DFT results

* CdSiBr<sub>6</sub> (R-3): WC cell volume per atom 26 Å^3/atom
* ZrSnO<sub>3</sub> (Amm2), biaxial ε<sub>∥</sub> = -0.5%, (010) plane: HSE06 cell volume per atom 14 Å^3/atom
* In<sub>3</sub>Au<sub>4</sub>Sb (Cmmm): PBEsol formation energy per atom -0.1 eV per atom
* Ga<sub>2</sub>InSb<sub>3</sub> (Imm2): PET-OMat-S (machine-learned potential) θ<sub>D</sub> from elastic constants 217.9 K
* C10H5ClF2As2OS (P-1): rVV10 hole effective mass (harmonic mean over directions) 3.295 m₀
* AgMo<sub>4</sub>GeC<sub>2</sub> (P-6m2): WC DOS near E<sub>F</sub> (about ±0.2 eV) 0.553 states/eV per atom
* SnHf<sub>5</sub>Si<sub>2</sub> (I4/mcm): PBEsol cell volume per atom 19 Å^3/atom
* Al<sub>2</sub>CoY (Cmcm): PBEsol B<sub>0</sub> 96 GPa
* CaAgTeBr (R-3m), on the lattice of CaAgTeI: HSE06+D3 mean nearest-neighbor separation 2.919 angstrom, avg. NN distance at the Br site (3 neighbors) 2.981 angstrom
* RuTaGe (P-6m2): MS-B86bl DOS near E<sub>F</sub> (about ±0.2 eV) 0.464 states/eV per atom, average band velocity magnitude at E<sub>F</sub> 6.226 10⁵ m/s
* HfZnO<sub>3</sub> (R-3): HSE06 electron effective mass m* 0.40 m₀
* K<sub>2</sub>CAs<sub>2</sub> (I4/mmm): HSE06 strong optical absorption onset E<sub>onset</sub> at 10 μm⁻¹ 2.158 eV, optical reflectivity at a wavelength of 589 nm 27.41 %, 589 nm refractive index 3.172, extinction coefficient k at 589 nm 0.271, 193 nm refractive index 1.942, extinction coefficient k at 193 nm 0.989